Computed values

ordered MoAs0.5P0.5(100) (No. 31) (slab thickness = 6.5 Å) was studied in DFT (PBEsol), where its mean distance to the nearest neighbour equals 2.394 Å, its distance between the film's outermost nuclei equals 5.051 Å and its shortest distance between two atoms equals 2.302 Å.
Within DFT (PBEsol), CoAgAl2(110) (No. 123) (slab thickness = 4.0 Å) is found to have a mean distance to the nearest neighbour of 2.504 Å, a distance between the film's outermost nuclei of 2.136 Å and a shortest distance between two atoms of 2.405 Å.
Within DFT (PBE), the (11-20) surface of AuFeSe2 (R3m) (6.2 Å film) (remark: doubtful: the cells may differ in a second way, such as a distortion that only some of them made, so their differences needn't come from the stated change) is found to have a mean distance to the nearest neighbour of 2.395 Å, a distance between the film's outermost nuclei of 4.945 Å and a shortest distance between two atoms of 2.337 Å.
RuRh(11-20) (No. 166) (slab thickness = 4.0 Å) was studied in DFT (PBE), where its mean distance to the nearest neighbour equals 2.523 Å, its distance between the film's outermost nuclei equals 2.506 Å and its shortest distance between two atoms equals 2.427 Å.
Within DFT (PBEsol), Ba3In2O6(101) (No. 139) (slab thickness = 8.2 Å) is found to have a mean distance to the nearest neighbour of 2.234 Å, a distance between the film's outermost nuclei of 7.642 Å and a shortest distance between two atoms of 2.048 Å.
A two-dimensional crystal of BiSbSTe2 (No. 160) (2 layers thick) was studied in PBE+D3(BJ), where its mean distance to the nearest neighbour equals 2.963 Å, its height between the outermost atoms equals 16.70 Å and its mean spacing of the layers equals 9.753 Å.
BaSi2(110) (No. 141) (slab thickness = 8.3 Å) was studied in DFT (PBE), where its mean distance to the nearest neighbour equals 2.684 Å, its distance between the film's outermost nuclei equals 6.833 Å and its shortest distance between two atoms equals 2.324 Å.
AuCuSn2(11-20) (No. 164) (slab thickness = 6.5 Å) was studied in DFT (PBE), where its mean distance to the nearest neighbour equals 2.688 Å, its distance between the film's outermost nuclei equals 4.304 Å and its shortest distance between two atoms equals 2.636 Å.